DFT results

formula & symmetry & system & theory & remark & result \\
\hline
amorphous indium gallium zinc oxide (In:Ga:Zn = 5:1:3 in atomic ratio) with interstitial oxygen & - & where the defect of charge 0 is a peroxide species, first O coordinated to Zn at 1.97 Å and In at 2.35 Å, second to In at 2.11 and 2.16 Å & r2SCAN & a learned potential made the glass; not checked against measurements, and a related check on crystals missed; the RPA puts such levels lower in energy; one site in one model & (2-/0) thermodynamic transition level below the conduction band edge 0.59 eV \\
ScAl7N8 & Cm & interstitial As, an ordered alloy & r²SCAN with HSE06 band edges & a lower state may be missing; the guest may have taken a host atom's site; the host's gap may be too narrow; not converged with the cell's size & (3-/-) thermodynamic transition level below the conduction band edge 0.34 eV \\
O interstitial in amorphous InGaZnO4 (cooling rate 3 K/ps) & - & at a site where it rests at charge 0 as a peroxide ion, with O bonded to In at 2.19 Å, In at 2.22 Å, Zn at 2.26 Å, and O bonded to Ga at 2.10 Å, Zn at 2.11 Å & r2SCAN & a learned potential made the glass; not checked against measurements, and a related check on crystals missed; a single hole may be bound too weakly; one site in one model & (-/0) thermodynamic transition level below the conduction band edge 0.92 eV; (-/0) thermodynamic transition level above the valence band edge 0.64 eV \\
O-site F in amorphous In-Zn mixed oxide ([In]:[Zn] = 5:1) & - & O site, first coordination shell in the undefected structure: 3 In at 2.04, 2.06, 2.08 Å & HISS & a learned potential made the glass; not checked against measurements; one site in one model; one of its charges may have a lower form; the ion has left its site, so it's more like an interstitial near a neutral vacancy; it settled at another place or with other bonds & (-/+) thermodynamic transition level below the conduction band edge -0.73 eV \\
O-site Cl in amorphous In-Ga mixed oxide ([In]:[Ga] = 1:5) & - & O site, first coordination shell in the undefected structure: 3 Ga at 1.87, 1.91, 1.92 Å & HSE06 & a learned potential made the glass; not checked against measurements; one site in one model; one of its charges may have a lower form; includes a lasting rearrangement of the glass & (-/+) thermodynamic transition level below the conduction band edge -1.03 eV \\
ferroelectric LiNbO3 & - & O-site Si & HSE06 & a charge may not be stable; the host's gap is unsure & (2-/-) thermodynamic transition level below the conduction band edge 0.14 eV \\
Cl on O's site in amorphous Ga2O3 & - & at an O site originally bonded to Ga at 1.86 Å, Ga at 1.86 Å, Ga at 1.89 Å & HSE06 & a learned potential made the glass; not checked against measurements; one site in one model; one of its charges may have a lower form; may include the glass's own relaxation; includes a lasting rearrangement of the glass & (-/+) thermodynamic transition level below the conduction band edge -0.19 eV \\
O at an interstitial site in amorphous In-Ga oxide (In:Ga = 3:1 at. ratio) & - & at a site where it relaxes in charge state 0 to a peroxide ion, with O–In bonds of 2.09 and 2.23 Å on one O and 2.20 and 2.22 Å on the other & HSE06 & a learned potential made the glass; not checked against measurements, and a related check on crystals missed; the RPA puts such levels lower in energy; one site in one model & (2-/0) thermodynamic transition level below the conduction band edge 0.56 eV \\
interstitial O in amorphous Ga-Zn oxide (Ga:Zn = 1:1) & - & at a site where it rests at charge 0 as a peroxide ion, with O bonded to Ga at 1.93 Å, Zn at 2.02 Å, and O bonded to Zn at 1.96 Å, Zn at 1.96 Å & HSE06 & a learned potential made the glass; not checked against measurements, and a related check on crystals missed; the RPA puts such levels lower in energy; one site in one model; may include the glass's own relaxation & (2-/0) thermodynamic transition level below the conduction band edge 1.43 eV \\
molecular O2 interstitial defect in amorphous GaZnO (Ga/Zn = 1/2) & - & at a void-side site where it stays a triplet O2 at charge 0, held by O–Zn bonds of 2.46 Å and 2.36 Å & r2SCAN & a learned potential made the glass; not checked against measurements, and a related check on crystals missed; one site in one model & (2-/0) thermodynamic transition level below the conduction band edge 0.62 eV; (-/0) thermodynamic transition level below the conduction band edge 0.86 eV; (2-/-) thermodynamic transition level below the conduction band edge 0.38 eV \\
oxygen vacancy in amorphous In–Ge–O (In:Ge = 5:1) & - & averaged across sites & HSE06 & a learned potential made the glass; not checked against measurements; the RPA puts such levels lower in energy; some of its traps are shallow in r2SCAN, and may ionise in a larger cell; leaves out sites that trap nothing; at some sites another trap is over 1 eV lower & (0/2+) thermodynamic transition level below the conduction band edge -0.41 eV; (+2/0) charge transition level below the conduction band minimum, after any downhill hop in each charge state -0.54 eV; ε(+2/0) below the CBM, with both charge states at the same site -0.27 eV \\
O-site N in amorphous Ga-Zn mixed oxide ([Ga]:[Zn] = 2:1) & - & O site, original bond lengths Ga–O 1.94 Å, Zn–O 1.97 Å, Zn–O 1.98 Å, Ga–O 2.13 Å & r2SCAN & a learned potential made the glass; not checked against measurements, and a related check on crystals missed; a single hole may be bound too weakly; one site in one model; includes a lasting rearrangement of the glass & (0/+) thermodynamic transition level below the conduction band edge 1.23 eV; (0/+) thermodynamic transition level above the valence band edge 0.62 eV \\
Cl on O's site in amorphous In-Ga-Zn oxide (In:Ga:Zn = 4:2:3) & - & at an O site originally bonded to Ga at 1.82 Å, Zn at 1.97 Å, Zn at 2.02 Å, In at 2.26 Å & DD-PBE0 & a learned potential made the glass; not checked against measurements; one site in one model; one of its charges may have a lower form; includes a lasting rearrangement of the glass & (-/+) thermodynamic transition level below the conduction band edge -0.51 eV \\
rhombohedral MoS2 & - & interstitial Si & HSE06 & a lower state may be missing; this method missed its lab check & (0/2+) thermodynamic transition level below the conduction band edge 0.28 eV \\
N_O in amorphous In-Ga-Zn-O (In:Ga:Zn = 2:3:1) & - & site: O, original bonds: O–Ga 1.81 Å, O–Ga 1.87 Å, O–In 2.25 Å & HSE06 & a learned potential made the glass; not checked against measurements, and a related check on crystals missed; a single hole may be bound too weakly; one site in one model & (0/+) thermodynamic transition level below the conduction band edge 0.63 eV; (0/+) thermodynamic transition level above the valence band edge 1.96 eV \\
interstitial H in amorphous In2O3 (in cells of 150 atoms) & - & N = 150 atoms, sample 5 & r2SCAN & a learned potential made the glass; not checked against measurements; the RPA puts such levels lower in energy & (+1/-1) transition level below the conduction band minimum (most stable site for each charge state, hydride only for charge -1) -1.68 eV \\
rutile TiO2 & P42/mnm & interstitial P & DD-RSH-CAM & a lower state may be missing; an unsure finite-size correction; this method missed its lab check & (4+/5+) thermodynamic transition level below the conduction band edge 0.32 eV \\
interstitial O2 molecule in amorphous In-Ga-Zn oxide (In:Ga:Zn = 2:1:1) & - & located by a void, where at net charge 0 it sits as triplet molecular O2, one end forming a 2.56 Å In–O bond and the other O free of metal bonds & DD-PBE0 & a learned potential made the glass; not checked against measurements, and a related check on crystals missed; one site in one model & (2-/0) thermodynamic transition level below the conduction band edge 1.01 eV; (-/0) thermodynamic transition level below the conduction band edge 1.16 eV; (2-/-) thermodynamic transition level below the conduction band edge 0.85 eV \\
amorphous indium gallium zinc oxide (In:Ga:Zn = 1:3:2 in atomic ratio) with interstitial oxygen & - & at a site where it rests at charge 0 as a peroxide ion, with O bonded to Ga at 1.94 Å, Ga at 2.12 Å, and O bonded to Zn at 2.02 Å, Ga at 2.16 Å, Zn at 2.19 Å & DD-PBE0 & a learned potential made the glass; not checked against measurements, and a related check on crystals missed; one site in one model & (2-/0) thermodynamic transition level below the conduction band edge 2.20 eV; (2-/0) thermodynamic transition level above the valence band edge 1.72 eV \\
interstitial H in amorphous In-W-Zn oxide (In:W:Zn = 3:1:2) & - & 155-atom sample no. 5 & HSE06 (relaxed in HSE06) & a learned potential made the glass; not checked against measurements; the RPA puts such levels lower in energy & (+1/-1) transition level below the conduction band minimum (most stable site for each charge state, hydride only for charge -1) -0.26 eV; E_CBM − ε(+1/-1), each charge state in its own ground-state site 0.45 eV \\
C on N's site beside a vacancy of N in free-standing monolayer h-BN & - & - & r²SCAN+rVV10 & the conduction band edge is a weakly bound state; such values missed their lab check & (0/+) thermodynamic transition level below the conduction band edge 5.09 eV; (-/0) thermodynamic transition level below the conduction band edge 1.01 eV \\